First-principles data

bare SnO2(110) in the rutile structure, band of the Hf-Cl stretch of Cl bonded to Hf (one mode per cell) at the reacting site after the step HfCl4 → HfCl3* + Cl*, supercell cross-section 1.3 nm²
functional: PBEsol
remark: the product may have lower forms
bond length averaged over the stretching bonds: 2.303 Å

near-interface dangling-bond defect on a C atom bonded to three Si atoms, in SiO2 on the polar (0001)/(000-1) surfaces of 4H-SiC, 0.8 Å into the 4H-SiC from interface 2, the C face, (000-1), of 4H-SiC against SiO2, total charge +1, reaction: among the atoms of C-H + H on an anion, a step that breaks O-H and forms C-H
functional: r²SCAN
remark: one path at one site in one model; the same calculation in HSE06 missed its lab check
final-state energy vs. isolated neutral dangling bond + H2(g) + hole at the VBM of 4H-SiC: -1.44 eV

oxidation of the In–P bond in the InP cluster model In(OH)2(H2O)-PH2 by H2O2 in aqueous solution, stepwise oxidation, etchant concentration 1 mol/L, no extra explicit H2O
functional: B3LYP-D4/C-PCM
remark: this method missed its lab check; B3LYP-D4 and ωB97M-V disagree, so the saddle may be misplaced; the metal has fewer neighbors than in many solids, so may react far more easily than its film; the metal may hold too few waters; ωB97M-V's barriers on metals are below measured ones
free energy difference at 25 °C between the two points that fix the ωB97M-V barrier (upper minus lower): 99.5 kJ mol⁻¹

vapor-phase conversion of TaH3(CH3O)2 and AlH3 into TaH4(CH3O) and AlH2(CH3O) by exchange of ligands
functional: ωB97X-D3(BJ)
S(TS) − S(separated reactants) at 298 K and 1 bar on the singlet spin surface: -171.3 J/(mol K)
ΔZPE‡ (singlet, relative to separated reactants): 15.5 kJ mol⁻¹

Ge(111) with a full layer of H, one on each top Ge atom, etch step (*Ge)GeI3 + I(g) → *Ge• + GeI4(g) (I• breaking the last Ge-Ge back bond; once the site has reacted with 2 HI), 1.25 nm^2 surface supercell
functional: HSE06-D3(BJ)//r2SCAN+rVV10
remark: not checked against measurements; its electronic state is in doubt; without the halogen atom's spin-orbit coupling
reaction energy at infinite separation of both reactants and products: -0.63 eV

LaF3(0001) facet, ligand transfer F* + Ga(NMe2)3 → NMe2* + GaF(NMe2)2, which hands NMe2 to a top La atom (originally bonded to 9 F), 1.33 nm^2 surface supercell
functional: HSE06-D3(BJ)//r2SCAN+rVV10
remark: r2SCAN+rVV10 missed its lab check on barriers; a higher saddle may lie on the way; a lower path may exist
activation energy Ea, referenced to the adsorbed state: 1.70 eV
ΔETS (relative to the separated reactants): -0.20 eV
ETS − E_products(ads): 0.25 eV
overall barrier including desorption (largest rise from any state to a later one): 2.98 eV

an N vacancy near the interface of Si4O5N2 on Si(001), 3.0 Å into the amorphous Si4O5N2 from interface 2, at a site bonded to 3 Si
functional: TASK
remark: one site in one model; the defect moves or rebonds away from this site; its rebonding leaves an atom further out short of a bond; the same calculation in HSE06 missed its lab check
thermodynamic transition level ε(+1/0) relative to the Si valence band maximum: 0.07 eV
thermodynamic transition level ε(0/-1) relative to the Si valence band maximum: 0.38 eV

zinc-blende GaAs, Zr substitutional on Ga (ZrGa), lowest-energy configuration for each charge state
functional: HSE06
relaxation volume in charge state +1 with the Fermi level at the valence band maximum: 14.4 Å^3
relaxation volume ΔV_rel of the +1 charge state, Fermi energy at the conduction band edge: 33.1 Å^3
sensitivity of the defect formation energy to biaxial tensile strain in the (001) plane, charge state +1, electron chemical potential at the VBM: -74 meV/%
rate of change of formation energy with axial tensile strain, stress applied along [110] only, charge +1, electron chemical potential at the valence band maximum: -36 meV/%

non-crystalline In-Ga oxide of metal composition In:Ga = 2:1, O atom (bonded to 4 In at 2.07 to 2.42 Å), defect-free quenched configuration #5
functional: r²SCAN
remark: such values missed their lab check; a learned potential made the glass
NQCC C_Q for ¹⁷O: -3.46 MHz
electric field gradient asymmetry parameter: 0.62

the aqueous oxidation of the Si-Si bond of SiF2-Si on an edge of a ten-atom cage cut from silicon and capped with H, as on a (100) face (a cluster model of silicon) by H2O2 with HCl, 3 further explicit waters, etchant at 1 mol/L, its parts already together, multistep oxidation
functional: LC-ωPBE-D3(BJ)/SMD//B3LYP-D4
remark: this method missed its lab check
largest free energy barrier at 25 °C measured from the reactants or any preceding minimum: 85.9 kJ mol⁻¹
lg(k/s⁻¹) per bond from Eyring theory at 25 °C and c(preassociated etchant) = 1 mol/L: -2.3

regular Si atom (as a self-trapping site) near the interface of SiO2 on Si3N4, site with 1 N and 3 O neighbors in amorphous SiO2, 0.8 Å away from interface 2
functional: TASK
remark: one site in one model; shallow levels aren't counted
stable charge state at the VBM of amorphous Si3N4: 0.00 e
stable charge state with the Fermi level at the conduction band minimum of a-Si3N4: -1 e

non-crystalline Ga-Zn oxide of metal composition Ga:Zn = 2:1, O atom (bonded to 1 Ga and 2 Zn; 2.87 Å from the defect) at an O vacancy (charge 0; the missing O was bonded to 2 Ga and 2 Zn; nearest metals Ga at 1.6 Å, Ga at 1.8 Å, Zn at 2.5 Å, Zn at 2.6 Å and Zn at 2.8 Å)
functional: r²SCAN
remark: such values missed their lab check; a learned potential made the glass
NQCC C_Q for ¹⁷O: 5.37 MHz
electric field gradient asymmetry parameter: 0.68

ferroelectric orthorhombic HfO2, Zr substitutional on Hf paired with a N substitutional on O (ZrHf–NO), charge +1, at a 3-fold site of O, C1 symmetry, atom: the defect's N, with 1 O, 3 Hf and 1 Zr as neighbours
functional: r²SCAN
remark: the structure may be metastable in r2SCAN
largest eigenvalue of the on-site force-constant matrix (all other atoms held fixed): 24.0 eV/Å²
on-site force constant along the intermediate principal axis (all other atoms fixed): 15.8 eV/Å²
smallest eigenvalue of the on-site force-constant matrix with all other atoms held fixed: 9.55 eV/Å²

Al(N(CH3)2)Cl(ads) → AlCl(ads) + N(CH3)2(ads) on D0₂₃ ZrAl3(110) (Al-terminated)
functional: RPBE//rev-vdW-DF2
remark: this method puts whole depositions too far uphill
reaction energy E_rxn, non-interacting separate adsorbates: 0.06 eV

non-crystalline In-Zn oxide of metal composition In:Zn = 5:1, hydroxyl's O at interstitial H (charge +1)
functional: r2SCAN ΔSCF
remark: a learned potential made the glass; without the cell's charged background, about 0.2 eV higher per unit of positive charge; some sites include a lasting rearrangement of the glass
O 1s ⟨ΔEb⟩ over 28 sites (zero at the mean O binding energy of the film without defects): 1.54 eV
O 1s binding energy minus its mean over O atoms in the defect-free film, lowest of 28 sites: 1.00 eV
highest of 28 site-resolved oxygen 1s binding-energy shifts, with the oxygen mean in the defect-free film taken as zero: 2.24 eV
average O 1s BE shift for the 6 sites with 2 In and 1 Zn nearest neighbors (vs. the O mean in the defect-free film): 1.67 eV
ΔEB(O 1s) relative to the O average in the defect-free film (mean of the 17 sites coordinated to 3 In): 1.53 eV

acetic acid adsorbed on bare IrO2(110), coverage 0.83 per nm², intact
functional: rev-vdW-DF2
remark: the same calculation in r2SCAN+rVV10 missed its lab check; the thin slab distorts; at best metastable, as a reacted form is lower in r2SCAN+rVV10
adsorption energy (negative if bound): -1.84 eV

Si(100)-(2×1), with one Cl on each dimer atom, etch step Cl2(g) → Cl (held as an anion, near the surface but with no covalent bond to it) + Cl (on the site's own Si and its neighbour Si), with the surface's Si-Si parted (the first reaction of Cl2 near the Si-Ge back bond of (*Ge)(*Si)(*SiCl)SiCl; Ge in place of one of the site's Si neighbours), 1.18 nm² cell
functional: RPBE//r2SCAN+rVV10
remark: not checked against measurements
adsorption energy of the pre-reaction complex (negative if exothermic): 0.12 eV
product energy relative to the separated reactants: 0.83 eV

o-Hf0.5Zr0.5O2(100)/a-SiO2 heterostructure, O atom (bonded to 1 Si at 1.59 Å and 1 Hf at 2.03 Å with an angle of 100°; 4.5 Å from the defect's centre; 0.8 Å into the amorphous SiO2 from the interface) at an O vacancy (charge 0; 0.4 Å into the orthorhombic Hf0.5Zr0.5O2 from the interface) in a stack
functional: r2SCAN ΔSCF on HSE06 geometries
remark: atoms' shifts narrowly missed their lab check; one small model of the interface; the alloy is an ordered stand-in
ΔEB(O 1s) relative to the same atom in the defect-free system: -0.02 eV

2H-WS2 in P63/mmc, C substitutional on S paired with a C substitutional on S (CS–CS), 2H polytype, at the measured lattice, charge 0, D3h symmetry, local vibrational mode: the highest of 5, shared by the defect's C and C, 2-fold degenerate
functional: r²SCAN
modal KE fraction on the other defect C: 0.48
mode kinetic energy fraction on one of the two defect C atoms: 0.47

wurtzite GaN in P63mc, N-site vacancy paired with a Be substitutional on Ga (VN–BeGa), lowest-energy configuration for each charge state
functional: DD-r2SCAN
remark: not checked against measurements
relaxation volume in charge state +2 with the Fermi level at the valence band maximum: 3.2 Å^3
relaxation volume ΔV_rel of the +2 charge state, Fermi energy at the conduction band edge: 15.2 Å^3
sensitivity of the defect formation energy to biaxial tensile strain in the (001) plane, charge state +2, electron chemical potential at the VBM: -150 meV/%
rate of change of the formation energy with uniaxial-stress tensile strain along [100], q = +2, Fermi energy at the valence band edge, lowest value over orientations: -64 meV/%
strain coefficient of the formation energy (tension positive) for uniaxial loading along [100] with free lateral relaxation, most positive over orientations, charge +2, Fermi level at EV: -24 meV/%

pseudomorphic Al0.25Ga0.75N on GaN(0001), Ga atom (bonded to 3 N at 1.90 Å; 2.1 Å from the defect's centre; 0.9 Å into the GaN from the interface at the Ga face (0001) of GaN) at an N vacancy with added H (charge +2; 1.4 Å into the GaN from the interface at the Ga face (0001) of GaN) in a stack
functional: PBEsol ΔSCF on HSE06 geometries
remark: atoms' shifts narrowly missed their lab check; one small model of the interface; the alloy is an ordered stand-in; the passivant doesn't stay bonded at the defect
Ga 2p core-level shift (CLS) from the mean binding energy inside the GaN in the absence of the defect: 1.27 eV
initial-state component of the Ga 2p binding-energy shift, referenced to the average peak position inside the pristine GaN: 1.46 eV
final-state contribution to the Ga 2p binding-energy shift relative to the mean line inside defect-free GaN: -0.19 eV

Ru in P63/mmc, ordered alloy formed by replacing 1 out of every 16 Ru atoms with Ni, Ru15Ni (P-6m2), uncharged cell, stretched in the [0001] direction with all other strains free to relax
functional: r²SCAN
remark: run without spin, though a magnetic state lies lower at the highest stress
strain energy at 10.8% tensile strain: 207.0 meV atom⁻¹
strain energy at 12.5% tensile strain: 256.9 meV atom⁻¹
strain energy at 15% tensile strain: 329.0 meV atom⁻¹

the gas-phase dissociative electron attachment e⁻ + Pd(OH)(Me-amd) → Pd(OH) + Me-amd⁻, Me-amd: N,N'-dimethylacetamidinato
functional: PBE0-D3(BJ)//ωB97X-D3(BJ)
remark: not checked against measurements
reaction threshold energy from thermochemistry at 0 K: 1.14 eV

fluorinated wurtzite ZnO(0001), with 5.6 bridging F per nm², Si atom (in C3H9Si; bonded to 3 C, and to F of the surface) of reacted SiMe3Cl (split into C3H9FSi (with F from the slab, with no bond to the surface) and Cl (on Zn)), surface concentration Γ = 0.92 nm⁻²
functional: HSE06 ΔSCF on r2SCAN+rVV10 geometries
remark: its lab check passed, but had no case like this; the slab has an unscreened polarization field; the slab's own field lowers the top's lines by roughly 0.2 eV against the substrate's; other products may be lower
Si 2p3/2 BE (vs. E_vac of the adsorbate-free surface, one-point calibration to experiment): 107.16 eV